At the WC level, Au6TaSb in P4/mmm (fixed TaPd6Sb cell) shows an electronic DOS in a window of about ±0.2 eV centered on the Fermi energy of 0.611 states/eV per atom.
According to AM05, LaPtAu2 in C2/c (at 4.5 GPa) has an electronic DOS in a window of about ±0.2 eV centered on the Fermi energy of 0.426 states/eV per atom.
At the N12 level, Ni3Co7 in C2/m shows an electronic DOS in a window of about ±0.2 eV centered on the Fermi energy of 1.070 states/eV per atom, a spin polarization around the Fermi energy of -71.90 % and a maximum spin magnetic moment on a single atom of 1.582 μ_B.
According to DFT (LDA), Ti4FeZn in P4/mmm has an electronic DOS in a window of about ±0.2 eV centered on the Fermi energy of 0.693 states/eV per atom.
According to DFT-PBEsol, AgY4Mg3 in P4/mmm ((110) in-plane biaxial strain of -0.5%) has an electronic DOS in a window of about ±0.2 eV centered on the Fermi energy of 1.065 states/eV per atom, an E(ε) − E(0) of 0.448 meV per atom and a mean in-plane stress σ∥ (positive = tensile) of -0.527 GPa.
At the HSEsol level, InCu3AuNi in P3m1 shows an electronic DOS in a window of about ±0.2 eV centered on the Fermi energy of 0.304 states/eV per atom.
According to WC, OsV2 in P-3m1 has an electronic DOS in a window of about ±0.2 eV centered on the Fermi energy of 0.635 states/eV per atom and an average electron speed at the Fermi level of 4.885 10⁵ m/s.
According to DFT-HSE06, Nb2GaC in R-3m has an electronic DOS in a window of about ±0.2 eV centered on the Fermi energy of 0.365 states/eV per atom and an average electron speed at the Fermi level of 5.787 10⁵ m/s.
At the revTPSS level, KLaAs in Imm2 (at 6 GPa) shows an electronic DOS in a window of about ±0.2 eV centered on the Fermi energy of 0.558 states/eV per atom.
At the DFT (LDA) level, NiSbSe4 in C2/m shows an electronic DOS in a window of about ±0.2 eV centered on the Fermi energy of 0.617 states/eV per atom.
According to DFT-r2SCAN, Ce2N2Cl5 in Cmmm (under 2 GPa) (remark: doubtful) has an electronic DOS in a window of about ±0.2 eV centered on the Fermi energy of 1.010 states/eV per atom.
At the AM05 level, Ga3AgBa in I4mm (+3.38% shear deformation between [001] and [100]) shows an electronic DOS in a window of about ±0.2 eV centered on the Fermi energy of 0.417 states/eV per atom.
At the DFT-r2SCAN level, Ga2In4PtLa in P4/mmm ((001) in-plane biaxial strain of +3%) shows an electronic DOS in a window of about ±0.2 eV centered on the Fermi energy of 0.328 states/eV per atom, an E(ε) − E(0) of 13.94 meV per atom and a mean in-plane stress σ∥ (positive = tensile) of 3.055 GPa.
At the DFT-PBEsol level, Ga3Sc2 in Immm shows an electronic DOS in a window of about ±0.2 eV centered on the Fermi energy of 0.749 states/eV per atom.
According to DFT-PBEsol, Pt4SiGe3 in Pm ((100) in-plane biaxial strain of +1%) has an electronic DOS in a window of about ±0.2 eV centered on the Fermi energy of 0.255 states/eV per atom, an E(ε) − E(0) of 2.185 meV per atom and a mean in-plane stress σ∥ (positive = tensile) of 2.106 GPa.
At the DFT-PBEsol level, CaAuO2 in Cmmm shows an electronic DOS in a window of about ±0.2 eV centered on the Fermi energy of 0.050 states/eV per atom, an arithmetic mean of the Voigt and Reuss shear moduli of 43.07 GPa, a VRH Young's modulus of 114.8 GPa, a ν (Hill average) of 0.332, a polycrystalline longitudinal sound velocity of 4.573 km/s and a transverse elastic wave velocity in the polycrystal of 2.292 km/s.
At the DFT-PBEsol level, TbPdC2 in Amm2 (remark: doubtful) shows an electronic DOS in a window of about ±0.2 eV centered on the Fermi energy of 1.968 states/eV per atom.
According to DFT (LDA), Ti4AlPbC2 in P-6m2 has an electronic DOS in a window of about ±0.2 eV centered on the Fermi energy of 0.331 states/eV per atom.
According to DFT (LDA), Zr2N2Te in P-3m1 has an electronic DOS in a window of about ±0.2 eV centered on the Fermi energy of 0.139 states/eV per atom.
At the LAK level, Sn3Ge in I-42d (fixed Sn3Pb cell) shows an electronic DOS in a window of about ±0.2 eV centered on the Fermi energy of 0.506 states/eV per atom.
At the WC level, Ga3Co4W in P4/mmm shows an electronic DOS in a window of about ±0.2 eV centered on the Fermi energy of 0.621 states/eV per atom.
At the DFT-HSE06 level, La2Pd2Cd in P4/mbm (remark: doubtful) shows an electronic DOS in a window of about ±0.2 eV centered on the Fermi energy of 0.578 states/eV per atom.
At the DFT (LDA) level, tantalum (Ta) in Im-3m ((111) in-plane biaxial strain of -0.5%) shows an electronic DOS in a window of about ±0.2 eV centered on the Fermi energy of 1.303 states/eV per atom, an average electron speed at the Fermi level of 6.257 10⁵ m/s, an E(ε) − E(0) of 0.809 meV per atom and a mean in-plane stress σ∥ (positive = tensile) of -1.534 GPa.
According to DFT-PBEsol, AlPt2Mn in Cmmm (remark: not the ground state) has an electronic DOS in a window of about ±0.2 eV centered on the Fermi energy of 0.427 states/eV per atom, an average electron speed at the Fermi level of 4.518 10⁵ m/s, a spin polarization around the Fermi energy of -14.37 %, a maximum spin magnetic moment on a single atom of 3.613 μ_B and a M_orb for the most magnetic atomic species of 0.047 μ_B.